{"compound": "NbTiSi4(110)", "space_group": "No. 22", "system": "8.3 Å film", "method": "PBEsol", "average nearest-neighbor distance [Å]": 2.494, "vertical distance between the film's topmost and bottommost nuclei [Å]": 7.441, "separation of the closest pair of atoms [Å]": 2.428}
{"compound": "In2HgCu2S5(010)", "space_group": "No. 8", "system": "3.9 Å film", "method": "r2SCAN", "average nearest-neighbor distance [Å]": 2.291, "vertical distance between the film's topmost and bottommost nuclei [Å]": 3.094, "separation of the closest pair of atoms [Å]": 2.232}